{"compound": "Al3 Ca1 Ru2", "space_group": "P4/mmm", "method": "SevenNet-0 (machine-learned potential)", "V/N [Å³/atom]": 16.7}